Calculations on an O atom (neighbours Zn at 2.05 Å (which has 4 O), In at 2.15 Å (5 O), In at 2.16 Å (6 O), In at 2.41 Å (6 O); 2.56 Å from the defect) at an O vacancy (charge +2; the missing O was bonded to 3 In and 2 Zn; nearest metals In at 2.3 Å, Zn at 2.5 Å, In at 2.5 Å, Zn at 2.5 Å and In at 2.6 Å) in In-Ga-Zn oxide (amorphous, 4:1:1 metal atomic ratio) (broadened by 1 eV, energy scale aligned to the experimental peak of ZnO) with r2SCAN with half a core hole (remark: not checked against measurements; a learned potential made the glass; includes a lasting rearrangement of the glass) yield a peak cross-section of the O K-edge absorption (1st of 2 peaks) of 1.47 Mb and a peak cross-section of the O K-edge absorption (2nd of 2 peaks) of 0.97 Mb.
With r2SCAN with half a core hole, we obtain for an O atom (of a hydroxyl; neighbours Zn at 1.94 Å (which has 4 O), Zn at 2.05 Å (4 O), Zn at 2.07 Å (4 O); H at 1.003 Å; 1.0 Å from the defect) at interstitial H (charge +1; as a hydroxyl; nearest metals Zn at 2.4 Å, Zn at 2.4 Å, Zn at 2.6 Å, Zn at 2.8 Å and Zn at 2.8 Å) in gallium zinc oxide (amorphous, 1 Ga per 5 Zn) (broadened by 1 eV, energy scale aligned to the experimental peak of ZnO) (remark: not checked against measurements; a learned potential made the glass; includes a lasting rearrangement of the glass) a peak cross-section of the O K-edge absorption (the only peak) of 1.59 Mb.
Calculations on an O atom (neighbours Ga at 1.86 Å (which has 4 O), In at 2.25 Å (6 O), In at 2.32 Å (6 O)) in amorphous InGaZnO4 (cooled at 270 K/ps) (defect-free, quenched sample 5, rearranged to a lower form, 1 eV broadening, energy scale calibrated to ZnO's measured peak) with r2SCAN with a full core hole (remark: not checked against measurements; a learned potential made the glass) yield a peak cross-section of the O K-edge absorption (1st of 3 peaks) of 1.33 Mb, a peak cross-section of the O K-edge absorption (2nd of 3 peaks) of 0.77 Mb and a peak cross-section of the O K-edge absorption (3rd of 3 peaks) of 0.64 Mb.
Calculations on an O atom (neighbours Zn at 1.96 Å (which has 4 O), In at 2.04 Å (5 O), In at 2.13 Å (6 O)) in indium zinc oxide (amorphous, 2 In per 1 Zn) (no defects, quench #6, broadening = 1 eV, energy calibrated to expt. ZnO peak) with r2SCAN with a full core hole (remark: not checked against measurements; a learned potential made the glass) yield a peak cross-section of the O K-edge absorption (1st of 3 peaks) of 0.93 Mb, a peak cross-section of the O K-edge absorption (2nd of 3 peaks) of 1.00 Mb and a peak cross-section of the O K-edge absorption (3rd of 3 peaks) of 0.41 Mb.
With r2SCAN with half a core hole, we obtain for an O atom (neighbours Zn at 1.87 Å (which has 3 O), Zn at 1.99 Å (4 O), Zn at 2.00 Å (4 O), Zn at 2.03 Å (4 O); 2.8 Å from the defect) at an O vacancy (charge +2; the missing O was bonded to 1 In and 3 Zn; nearest metals Zn at 1.6 Å, Zn at 2.2 Å, Zn at 2.2 Å, In at 3.2 Å and In at 3.3 Å) in amorphous In-Zn oxide (In:Zn = 1:2) (1 eV broadening, energy scale calibrated to ZnO's measured peak) (remark: not checked against measurements; a learned potential made the glass; includes a lasting rearrangement of the glass) a peak cross-section of the O K-edge absorption (1st of 3 peaks) of 1.04 Mb, a peak cross-section of the O K-edge absorption (2nd of 3 peaks) of 1.16 Mb and a peak cross-section of the O K-edge absorption (3rd of 3 peaks) of 0.51 Mb.
Calculations on an O atom (of a hydroxyl; neighbours Ga at 1.87 Å (which has 4 O), Ga at 2.20 Å (5 O), Ga at 2.31 Å (5 O); H at 1.008 Å; 1.01 Å from the defect) at interstitial H (charge +1; as a hydroxyl; nearest metals Ga at 2.2 Å, Ga at 2.4 Å, Ga at 2.7 Å, Ga at 2.7 Å and Ga at 2.8 Å) in indium gallium oxide (amorphous, 1 In per 2 Ga) (broadened by 1 eV, energy scale aligned to the experimental peak of ZnO) with r2SCAN with a full core hole (remark: not checked against measurements; a learned potential made the glass; includes a lasting rearrangement of the glass) yield a peak cross-section of the O K-edge absorption (1st of 2 peaks) of 1.07 Mb and a peak cross-section of the O K-edge absorption (2nd of 2 peaks) of 1.66 Mb.
With r2SCAN with half a core hole, we obtain for an O atom (neighbours Ga at 1.85 Å (which has 4 O), Ga at 1.96 Å (5 O), Zn at 2.03 Å (4 O)) in gallium zinc oxide (amorphous, 1 Ga per 1 Zn) (no defects, quench #4, broadening = 1 eV, energy calibrated to expt. ZnO peak) (remark: not checked against measurements; a learned potential made the glass) a peak cross-section of the O K-edge absorption (1st of 2 peaks) of 1.30 Mb and a peak cross-section of the O K-edge absorption (2nd of 2 peaks) of 0.37 Mb.
Calculations on an O atom (neighbours Ga at 1.83 Å (which has 4 O), Ga at 1.88 Å (4 O), Ga at 2.14 Å (5 O)) in indium gallium oxide (amorphous, 1 In per 5 Ga) (no defects, quench #2, broadening = 1 eV, energy calibrated to expt. ZnO peak) with r2SCAN with half a core hole (remark: not checked against measurements; a learned potential made the glass) yield a peak cross-section of the O K-edge absorption (1st of 2 peaks) of 1.16 Mb and a peak cross-section of the O K-edge absorption (2nd of 2 peaks) of 0.99 Mb.
With r2SCAN with a full core hole, we obtain for an O atom (neighbours In at 2.06 Å (which has 4 O), In at 2.13 Å (6 O), In at 2.13 Å (6 O), In at 2.46 Å (6 O)) in indium zinc oxide (amorphous, 5 In per 1 Zn) (no defects, quench #5, broadening = 1 eV, energy calibrated to expt. ZnO peak) (remark: not checked against measurements; a learned potential made the glass) a peak cross-section of the O K-edge absorption (1st of 2 peaks) of 0.87 Mb and a peak cross-section of the O K-edge absorption (2nd of 2 peaks) of 0.85 Mb.
Calculations on an O atom (neighbours In at 2.04 Å (which has 4 O), In at 2.05 Å (6 O), In at 2.10 Å (5 O)) in In-Ga-Zn oxide (amorphous, 3:1:1 metal atomic ratio) (no defects, quench #6, broadening = 1 eV, energy calibrated to expt. ZnO peak) with r2SCAN with a full core hole (remark: not checked against measurements; a learned potential made the glass) yield a peak cross-section of the O K-edge absorption (1st of 3 peaks) of 1.18 Mb, a peak cross-section of the O K-edge absorption (2nd of 3 peaks) of 0.89 Mb and a peak cross-section of the O K-edge absorption (3rd of 3 peaks) of 0.41 Mb.
Calculations on an O atom (neighbours Ga at 1.83 Å (which has 4 O), Ga at 1.93 Å (5 O), Ga at 1.94 Å (5 O)) in gallium zinc oxide (amorphous, 5 Ga per 1 Zn) (no defects, quench #8, broadening = 1 eV, energy calibrated to expt. ZnO peak) with LAK with a full core hole on r2SCAN geometries (remark: not checked against measurements; a learned potential made the glass) yield a peak cross-section of the O K-edge absorption (1st of 2 peaks) of 1.11 Mb and a peak cross-section of the O K-edge absorption (2nd of 2 peaks) of 0.80 Mb.
Calculations on an O atom (neighbours Ga at 1.91 Å (which has 5 O), In at 2.10 Å (5 O), In at 2.12 Å (6 O)) in indium gallium oxide (amorphous, 1 In per 1 Ga) (no defects, quench #8, broadening = 1 eV, energy calibrated to expt. ZnO peak) with r2SCAN with half a core hole (remark: not checked against measurements; a learned potential made the glass) yield a peak cross-section of the O K-edge absorption (1st of 4 peaks) of 1.04 Mb, a peak cross-section of the O K-edge absorption (2nd of 4 peaks) of 0.82 Mb, a peak cross-section of the O K-edge absorption (3rd of 4 peaks) of 0.80 Mb and a peak cross-section of the O K-edge absorption (4th of 4 peaks) of 0.53 Mb.
Calculations on the mean spectrum of 8 random O atoms in gallium zinc oxide (amorphous, 2 Ga per 1 Zn) (no defects, quench #1, broadening = 1 eV, energy calibrated to expt. ZnO peak) with LAK with a full core hole on r2SCAN geometries (remark: not checked against measurements; a learned potential made the glass) yield a peak cross-section of the O K-edge absorption (the only peak) of 1.09 Mb.
Calculations on an O atom (neighbours Ga at 1.94 Å (which has 4 O), Zn at 2.00 Å (5 O), Zn at 2.03 Å (4 O), In at 2.17 Å (5 O); 2.52 Å from the defect) at an O vacancy (charge +2; the missing O was bonded to 1 In, 1 Ga and 2 Zn; nearest metals Ga at 2.2 Å, Zn at 2.2 Å, Zn at 2.3 Å, In at 2.5 Å and Zn at 2.9 Å) in In-Ga-Zn oxide (amorphous, 1:3:6 metal atomic ratio) (broadened by 1 eV, energy scale aligned to the experimental peak of ZnO) with LAK with a full core hole on r2SCAN geometries (remark: not checked against measurements; a learned potential made the glass) yield a peak cross-section of the O K-edge absorption (1st of 3 peaks) of 0.98 Mb, a peak cross-section of the O K-edge absorption (2nd of 3 peaks) of 1.01 Mb and a peak cross-section of the O K-edge absorption (3rd of 3 peaks) of 0.40 Mb.